DFT results

1. Rb2CdGeTe4 (space group I-42m): r2SCAN+rVV10 shifted to the HSE06 gap theoretical onset energy in excess of the band gap Eg 0.68 eV, direct absorption edge (α = 10 μm⁻¹) 2.39 eV, absorption coefficient at 589 nm from direct transitions 1.9 per μm, maximum theoretical PV efficiency for a 0.5-micrometer-thick absorber (direct absorption only) 15.5 %
2. AgVO(AsO4) (space group C2/c): r2SCAN+U shifted to the HSE06 gap theoretical onset energy in excess of the band gap Eg 0.02 eV, direct absorption edge (α = 10 μm⁻¹) 1.90 eV, absorption coefficient at 589 nm from direct transitions 9.9 per μm, maximum theoretical PV efficiency for a 0.5-micrometer-thick absorber (direct absorption only) 25.7 %
3. RbRhIO6 (space group P312): r2SCAN shifted to the HSE06 gap theoretical onset energy in excess of the band gap Eg 0.05 eV, direct absorption edge (α = 10 μm⁻¹) 2.13 eV, absorption coefficient at 589 nm from direct transitions 7.0 per μm, maximum theoretical PV efficiency for a 0.5-micrometer-thick absorber (direct absorption only) 21.2 %
4. UV3O10 (space group P-1): r2SCAN+U shifted to the HSE06 gap theoretical onset energy in excess of the band gap Eg 0.02 eV, direct absorption edge (α = 10 μm⁻¹) 3.10 eV, absorption coefficient at 589 nm from direct transitions 0.00 per μm, maximum theoretical PV efficiency for a 0.5-micrometer-thick absorber (direct absorption only) 15.7 %